Calculated properties

When a Re substitutional on Al (ReAl) in YAl₃N₄ (yttrium aluminum nitride) [Cm] (ordered alloy structure, 2a position with 4 bonds to N averaging 1.96 Å in the host, growth conditions minimizing the defect formation energy, μ − μ(element) = 0 eV for Re and -2.23 eV for Al) is calculated with r²SCAN with HSE06 band edges (remark: the host itself is unstable; the chemical potentials are unsure; an unsure finite-size correction; not checked against measurements), the formation energy E_f of the defect with charge +4 for a Fermi level at the top of the valence band is -3.46 eV and the formation energy E_f of the defect with charge +3 for a Fermi level at the top of the valence band is -2.68 eV. When interstitial Mg (Mgᵢ) in tellurobismuthite (bismuth(III) telluride) (under the most favourable growth conditions for the dopant, Δμ_Mg = -1.61 eV relative to the elemental phase) is calculated with r²SCAN+rVV10 with HSE06 band edges + a hydrogenic model with r²SCAN's band mass (remark: a lower state may be missing; not checked against measurements), the formation energy E_f of the defect with charge +1 for a Fermi level at the top of the valence band is 0.49 eV and the formation energy E_f of the defect with charge 0 for a Fermi level at the top of the valence band is 1.33 eV. When Mo on Ga's site in Ga7AlAs8 [F-43m] (an ordered alloy, on the 4a site with 4 As neighbours at a mean 2.46 Å, in the growth that favours it most, with chemical potentials relative to the elements of -0.36 eV for Mo and -0.65 eV for Ga) is calculated with r²SCAN with HSE06 band edges (remark: not checked against measurements), the formation energy E_f of the defect with charge +3 for a Fermi level at the top of the valence band is 2.50 eV, the formation energy E_f of the defect with charge +1 for a Fermi level at the top of the valence band is 1.55 eV, the formation energy E_f of the defect with charge 0 for a Fermi level at the top of the valence band is 2.56 eV, the formation energy E_f of the defect with charge -1 for a Fermi level at the top of the valence band is 3.67 eV and the formation energy (E_F = E_g/2) is 2.29 eV. We ran r²SCAN with HSE06 band edges on a Pt substitutional on Al (PtAl) in Al₇BN₈ [Cm] (ordered alloy, Wyckoff position 4b coordinated by 4 N atoms at 1.90 Å on average, in the growth limit that minimizes the defect formation energy, with Pt and Al chemical potentials of -0.25 and -2.23 eV referenced to the pure elements) (remark: the host itself is unstable; the chemical potentials are unsure; an unsure finite-size correction; not checked against measurements) and found that its formation energy E_f of the defect with charge +3 for a Fermi level at the top of the valence band is 1.40 eV and its formation energy E_f of the defect with charge -3 for a Fermi level at the top of the valence band is 14.22 eV. When interstitial Cu (Cuᵢ) in MgZn₃Se₄ (magnesium zinc selenide) [P4̄3m] (ordered alloy, at the chemical-potential limit that minimizes the defect formation energy, μ_Cu = 0 eV referenced to the element) is calculated with r²SCAN with HSE06 band edges (remark: a lower state may be missing; the defect may not keep this charge in a larger cell; not checked against measurements), the formation energy E_f of the defect with charge +2 for a Fermi level at the top of the valence band is 0.47 eV. When a Bi substitutional on Sb (BiSb) in Al₂SbAs [P4̄m2] (ordered phase of the alloy, optimal growth conditions for incorporation, chemical potentials of 0 eV (Bi) and -0.48 eV (Sb) relative to their elemental references) is calculated with r²SCAN+rVV10 with HSE06 band edges (remark: the defect may not keep this charge in a larger cell; not checked against measurements), the formation energy E_f of the defect with charge +2 for a Fermi level at the top of the valence band is 0.86 eV and the formation energy E_f of the defect with charge +1 for a Fermi level at the top of the valence band is 0.30 eV. When interstitial Pt in Ge4Se3S [P-1] (an ordered alloy, in the growth that favours it most, with chemical potentials relative to the elements of -1.48 eV for Pt) is calculated with r²SCAN+rVV10 with HSE06 band edges (remark: a lower state may be missing; not checked against measurements), the formation energy E_f of the defect with charge +3 for a Fermi level at the top of the valence band is 1.76 eV, the formation energy E_f of the defect with charge +2 for a Fermi level at the top of the valence band is 1.27 eV, the formation energy E_f of the defect with charge +1 for a Fermi level at the top of the valence band is 1.65 eV, the formation energy E_f of the defect with charge 0 for a Fermi level at the top of the valence band is 1.64 eV and the formation energy (E_F = E_g/2) is 1.64 eV. We ran r²SCAN+rVV10 with HSE06 band edges on interstitial F (Fᵢ) in stibnite antimony(III) sulfide [Pnma] (under the most favourable growth conditions for the dopant, Δμ_F = -3.09 eV relative to the elemental phase) (remark: a lower state may be missing; an unsure finite-size correction; the guest may have taken a host atom's site; not checked against measurements) and found that its formation energy E_f of the defect with charge +5 for a Fermi level at the top of the valence band is -1.54 eV. We ran r²SCAN with HSE06 band edges on a Cu substitutional on Al (CuAl) in Ga₃AlP₄ (gallium aluminum phosphide) [P4̄3m] (ordered phase of the alloy, optimal growth conditions for incorporation, chemical potentials of -0.08 eV (Cu) and -1.28 eV (Al) relative to their elemental references) (remark: the defect may not keep this charge in a larger cell; not checked against measurements) and found that its formation energy E_f of the defect with charge +2 for a Fermi level at the top of the valence band is 2.35 eV. When interstitial Pd (Pdᵢ) in zinc-blende boron nitride (under the most favourable growth conditions for the dopant, Δμ_Pd = 0 eV relative to the elemental phase) is calculated with r²SCAN with HSE06 band edges (remark: a lower state may be missing; not checked against measurements), the formation energy E_f of the defect with charge +1 for a Fermi level at the top of the valence band is 16.59 eV. When Mn on Ga's site in luzonite Ga3AlAs4 [P-43m] (an ordered alloy, in the growth that favours it most, with chemical potentials relative to the elements of -1.03 eV for Mn and -0.9 eV for Ga) is calculated with r²SCAN with HSE06 band edges (remark: the defect may not keep this charge in a larger cell; not checked against measurements), the formation energy E_f of the defect with charge +2 for a Fermi level at the top of the valence band is 2.05 eV, the formation energy E_f of the defect with charge +1 for a Fermi level at the top of the valence band is 1.54 eV and the formation energy E_f of the defect with charge -2 for a Fermi level at the top of the valence band is 3.98 eV. We ran r²SCAN with HSE06 band edges on a Rh substitutional on Zn (RhZn) in Zn₄SeS₃ [P4̄3m] (ordered phase of the alloy, optimal growth conditions for incorporation, chemical potentials of -0.14 eV (Rh) and -0.94 eV (Zn) relative to their elemental references) (remark: not checked against measurements) and found that its formation energy E_f of the defect with charge +2 for a Fermi level at the top of the valence band is 0.82 eV, its formation energy E_f of the defect with charge +1 for a Fermi level at the top of the valence band is 1.03 eV, its formation energy E_f of the defect with charge 0 for a Fermi level at the top of the valence band is 1.72 eV, its formation energy E_f of the defect with charge -1 for a Fermi level at the top of the valence band is 3.90 eV, its formation energy E_f of the defect with charge -2 for a Fermi level at the top of the valence band is 7.01 eV and its formation energy E_f of the defect with charge -3 for a Fermi level at the top of the valence band is 10.49 eV. We ran r²SCAN+rVV10 with HSE06 band edges on a F substitutional on Te (FTe) in Bi₃SbTe₆ [R3̄m] (ordered alloy structure, 3a position with 6 bonds to Bi averaging 3.26 Å in the host, growth conditions minimizing the defect formation energy, μ − μ(element) = -3.45 eV for F and -0.22 eV for Te) (remark: not checked against measurements) and found that its formation energy E_f of the defect with charge +1 for a Fermi level at the top of the valence band is 0.93 eV, its formation energy E_f of the defect with charge 0 for a Fermi level at the top of the valence band is 1.57 eV, its formation energy E_f of the defect with charge -1 for a Fermi level at the top of the valence band is 2.02 eV and its formation energy (E_F = E_g/2) is 1.27 eV. We ran r²SCAN with HSE06 band edges on interstitial Pd (Pdᵢ) in WO₃ (tungstic oxide) [P2₁/c] (under the most favourable growth conditions for the dopant, Δμ_Pd = 0 eV relative to the elemental phase) (remark: a lower state may be missing; not checked against measurements) and found that its formation energy E_f of the defect with charge +4 for a Fermi level at the top of the valence band is -6.40 eV, its formation energy E_f of the defect with charge +3 for a Fermi level at the top of the valence band is -4.67 eV, its formation energy E_f of the defect with charge +2 for a Fermi level at the top of the valence band is -2.76 eV, its formation energy E_f of the defect with charge +1 for a Fermi level at the top of the valence band is -0.45 eV and its formation energy E_f of the defect with charge -2 for a Fermi level at the top of the valence band is 8.88 eV. We ran r²SCAN with HSE06 band edges on a B substitutional on O (BO) in ceria (cerium(IV) oxide) (μ_B = 0 eV and μ_O = 0 eV, referenced to the elements) (remark: an unsure finite-size correction; not checked against measurements) and found that its formation energy E_f of the defect with charge +5 for a Fermi level at the top of the valence band is -10.10 eV and its formation energy (E_F = E_g/2) is -1.03 eV. We ran r²SCAN with HSE06 band edges on a Bi-for-Al substitution in Al8SbAs7 [F-43m] (ordered alloy, 16e Wyckoff site, 4-fold As coordination, average bond length 2.48 Å, defect-favouring growth limit, μ_Bi = 0 eV and μ_Al = -0.51 eV referenced to the pure elements) (remark: not checked against measurements) and found that its formation energy E_f of the defect with charge +2 for a Fermi level at the top of the valence band is 1.05 eV, its formation energy E_f of the defect with charge +1 for a Fermi level at the top of the valence band is 1.19 eV, its formation energy E_f of the defect with charge 0 for a Fermi level at the top of the valence band is 1.92 eV, its formation energy E_f of the defect with charge -2 for a Fermi level at the top of the valence band is 6.01 eV and its formation energy (E_F = E_g/2) is 1.92 eV. We ran r²SCAN+rVV10 with HSE06 band edges on interstitial Pt in MgZnSe2 [P-4m2] (an ordered alloy, in the growth that favours it most, with chemical potentials relative to the elements of -0.18 eV for Pt) (remark: a lower state may be missing; an unsure finite-size correction; not checked against measurements) and found that its formation energy E_f of the defect with charge +3 for a Fermi level at the top of the valence band is 1.18 eV. When interstitial Li (Liᵢ) in cubic strontium titanium oxide [Pm3̄m] (under the most favourable growth conditions for the dopant, Δμ_Li = -0.44 eV relative to the elemental phase) is calculated with r²SCAN with HSE06 band edges + a hydrogenic model with r²SCAN's band mass (remark: a lower state may be missing; not checked against measurements), the formation energy E_f of the defect with charge 0 for a Fermi level at the top of the valence band is 1.40 eV. We ran r²SCAN with HSE06 band edges + a polaron self-interaction correction on a K substitutional on Ca (KCa) in cubic calcium difluoride (at the chemical-potential limit giving the lowest formation energy, Δμ(K) = -4.77 eV, Δμ(Ca) = -10.54 eV (elemental references)) (remark: not checked against measurements) and found that its formation energy E_f of the defect with charge 0 for a Fermi level at the top of the valence band is 0.83 eV. We ran DFT-HSE06 on a Re substitutional on Si (ReSi) in ZrSiO₄ (zirconium orthosilicate) [I4₁/amd] (chemical potentials referenced to the elemental phases) (remark: a hybrid suits this metal reservoir poorly; not checked against measurements) and found that its formation energy E_f of the defect with charge -1 for a Fermi level at the top of the valence band is 12.78 eV and its formation energy E_f of the defect with charge -3 for a Fermi level at the top of the valence band is 24.04 eV. When a B substitutional on Se (BSe) in MgZn₇Se₈ (magnesium zinc selenide) [F4̄3m] (site 16e of an ordered alloy, 4 Zn neighbours, ⟨d⟩ = 2.47 Å, most favourable growth regime, elemental-referenced chemical potentials of -0.01 eV (B) and -1.7 eV (Se)) is calculated with r²SCAN with HSE06 band edges (remark: not checked against measurements), the formation energy E_f of the defect with charge +3 for a Fermi level at the top of the valence band is 1.87 eV, the formation energy E_f of the defect with charge +2 for a Fermi level at the top of the valence band is 2.77 eV, the formation energy E_f of the defect with charge +1 for a Fermi level at the top of the valence band is 3.54 eV, the formation energy E_f of the defect with charge 0 for a Fermi level at the top of the valence band is 4.34 eV, the formation energy E_f of the defect with charge -1 for a Fermi level at the top of the valence band is 5.48 eV and the formation energy E_f of the defect with charge -2 for a Fermi level at the top of the valence band is 7.37 eV. When a Sn substitutional on C (SnC) in Si₂CN₄ (silicon carbodiimide nitride) [Aea2] (μ_Sn = 0 eV and μ_C = 0 eV, referenced to the elements) is calculated with r²SCAN with HSE06 band edges + a polaron self-interaction correction (remark: the host itself is unstable; the chemical potentials are unsure; not converged with the cell's size; not checked against measurements), the formation energy E_f of the defect with charge +1 for a Fermi level at the top of the valence band is 3.40 eV. When a Ni substitutional on Bi (NiBi) in BiSbTe₃ [P2/m] (ordered phase of the alloy, optimal growth conditions for incorporation, chemical potentials of -0.52 eV (Ni) and -0.51 eV (Bi) relative to their elemental references) is calculated with r²SCAN+rVV10 with HSE06 band edges (remark: an unsure finite-size correction; not checked against measurements), the formation energy E_f of the defect with charge -1 for a Fermi level at the top of the valence band is 1.17 eV, the formation energy E_f of the defect with charge -2 for a Fermi level at the top of the valence band is 1.90 eV, the formation energy E_f of the defect with charge -3 for a Fermi level at the top of the valence band is 2.37 eV and the formation energy (E_F = E_g/2) is 0.86 eV. We ran r²SCAN+rVV10 with HSE06 band edges + a hydrogenic model with r²SCAN's band mass on interstitial K (Kᵢ) in clausthalite (lead(II) selenide) (under the most favourable growth conditions for the dopant, Δμ_K = -1.45 eV relative to the elemental phase) (remark: a lower state may be missing; not checked against measurements) and found that its formation energy E_f of the defect with charge 0 for a Fermi level at the top of the valence band is 2.30 eV.